At the DFT (PBEsol) level, a (101)-oriented surface of Ti4NbGa3 in I4/mcm (film thickness 6.7 Å) shows a mean distance to the nearest neighbour of 2.612 Å, a distance between the film's outermost nuclei of 5.513 Å and a shortest distance between two atoms of 2.473 Å.

At the DFT (r2SCAN) level, a (010)-oriented surface of Cu3Nb2O8 in P-1 (film thickness 4.8 Å) (remark: not the ground state) shows a mean distance to the nearest neighbour of 1.859 Å, a distance between the film's outermost nuclei of 7.376 Å and a shortest distance between two atoms of 1.707 Å.

According to DFT (r2SCAN), a (010)-oriented surface of ordered Sc0.5Ga0.5N in C2/m (film thickness 7.7 Å) (remark: doubtful: the cell's symmetry or starting geometry may have kept it from a lower structure) has a mean distance to the nearest neighbour of 2.059 Å, a distance between the film's outermost nuclei of 6.117 Å and a shortest distance between two atoms of 1.979 Å.

According to DFT (r2SCAN), the (100) surface of PtNi6Zn2 in C2/m (7.6 Å film) has a mean distance to the nearest neighbour of 2.424 Å, a distance between the film's outermost nuclei of 6.301 Å and a shortest distance between two atoms of 2.330 Å.

According to DFT (PBEsol), a (001)-oriented surface of Hf2CuSi4 in Cmcm (film thickness 5.5 Å) has a mean distance to the nearest neighbour of 2.492 Å, a distance between the film's outermost nuclei of 3.843 Å and a shortest distance between two atoms of 2.313 Å.

At the hybrid DFT (HSE06) level, a (010)-oriented surface of CdHgZnSe3 in Cm (film thickness 6.3 Å) shows a mean distance to the nearest neighbour of 2.496 Å, a distance between the film's outermost nuclei of 4.663 Å and a shortest distance between two atoms of 2.393 Å.

According to DFT (r2SCAN), the (100) surface of Nb8In in I4/mmm (4.9 Å film) has a mean distance to the nearest neighbour of 2.694 Å, a distance between the film's outermost nuclei of 3.059 Å and a shortest distance between two atoms of 2.637 Å.

At the DFT (r2SCAN) level, a (101)-oriented surface of TaCo5Al4 in P4/mmm (film thickness 8.2 Å) shows a mean distance to the nearest neighbour of 2.450 Å, a distance between the film's outermost nuclei of 7.691 Å and a shortest distance between two atoms of 2.412 Å.

According to DFT (r2SCAN), a (10-10)-oriented surface of Pt2Pd7 in P-62m (film thickness 19.7 Å) has a mean distance to the nearest neighbour of 2.662 Å, a distance between the film's outermost nuclei of 17.80 Å and a shortest distance between two atoms of 2.621 Å.

According to DFT (PBEsol), a (10-10)-oriented surface of InSbSe2 in R-3m (film thickness 7.2 Å) has a mean distance to the nearest neighbour of 2.740 Å, a distance between the film's outermost nuclei of 6.391 Å and a shortest distance between two atoms of 2.607 Å.

According to DFT (r2SCAN), a (11-20)-oriented surface of Ti2V2CN3 in R-3m (film thickness 4.4 Å) has a mean distance to the nearest neighbour of 1.975 Å, a distance between the film's outermost nuclei of 3.147 Å and a shortest distance between two atoms of 1.929 Å.

At the DFT (r2SCAN) level, a (110)-oriented surface of rutile vanadium dioxide (film thickness 9.6 Å) shows a mean distance to the nearest neighbour of 1.847 Å, a distance between the film's outermost nuclei of 8.874 Å and a shortest distance between two atoms of 1.735 Å.

According to DFT (r2SCAN), the (100) surface of Ir8Co in I4/mmm (8.0 Å film) has a mean distance to the nearest neighbour of 2.588 Å, a distance between the film's outermost nuclei of 6.583 Å and a shortest distance between two atoms of 2.546 Å.

At the DFT (r2SCAN) level, a (100)-oriented surface of BaSrRu2O6 in I-42m (film thickness 5.6 Å) shows a mean distance to the nearest neighbour of 2.033 Å, a distance between the film's outermost nuclei of 4.968 Å and a shortest distance between two atoms of 1.834 Å.

At the DFT (r2SCAN) level, a (100)-oriented surface of ScPtAg in P4/nmm (film thickness 8.7 Å) shows a mean distance to the nearest neighbour of 2.692 Å, a distance between the film's outermost nuclei of 7.138 Å and a shortest distance between two atoms of 2.560 Å.

According to DFT (PBEsol), a (010)-oriented surface of FeNiB2 in P2_1/m (film thickness 9.0 Å) has a mean distance to the nearest neighbour of 1.926 Å, a distance between the film's outermost nuclei of 7.437 Å and a shortest distance between two atoms of 1.762 Å.

According to DFT (r2SCAN), a (100)-oriented surface of FeRh2Pt in I-4m2 (film thickness 7.6 Å) has a mean distance to the nearest neighbour of 2.610 Å, a distance between the film's outermost nuclei of 5.653 Å and a shortest distance between two atoms of 2.595 Å.

At the DFT (PBEsol) level, a (110)-oriented surface of Fe3Pt2Ni in P4/mmm (film thickness 5.6 Å) shows a mean distance to the nearest neighbour of 2.517 Å, a distance between the film's outermost nuclei of 3.811 Å and a shortest distance between two atoms of 2.378 Å.

At the DFT (r2SCAN) level, a (010)-oriented surface of LaNb2O6 in C2/m (film thickness 8.1 Å) shows a mean distance to the nearest neighbour of 1.966 Å, a distance between the film's outermost nuclei of 6.676 Å and a shortest distance between two atoms of 1.796 Å.

At the DFT (r2SCAN) level, a (10-10)-oriented surface of VRu3 in P6_3/mmc (film thickness 14.0 Å) shows a mean distance to the nearest neighbour of 2.581 Å, a distance between the film's outermost nuclei of 12.28 Å and a shortest distance between two atoms of 2.531 Å.

At the hybrid DFT (HSE06) level, the (010) surface of Ca2ZnNAs in P21/m (7.6 Å film) shows a mean distance to the nearest neighbour of 2.158 Å, a distance between the film's outermost nuclei of 6.836 Å and a shortest distance between two atoms of 1.824 Å.

According to DFT (r2SCAN), a (101)-oriented surface of NiAuIn4 in P4/mmm (film thickness 3.7 Å) has a mean distance to the nearest neighbour of 2.619 Å, a distance between the film's outermost nuclei of 1.667 Å and a shortest distance between two atoms of 2.556 Å.

At the DFT (PBEsol) level, the (101) surface of Li6S2Se in I4/mmm (15.8 Å film) shows a mean distance to the nearest neighbour of 2.458 Å, a distance between the film's outermost nuclei of 15.20 Å and a shortest distance between two atoms of 2.392 Å.

At the DFT (PBEsol) level, a (110)-oriented surface of pyrite-type ruthenium disulphide in Pa-3 (film thickness 7.9 Å) shows a mean distance to the nearest neighbour of 2.202 Å, a distance between the film's outermost nuclei of 7.630 Å and a shortest distance between two atoms of 2.142 Å.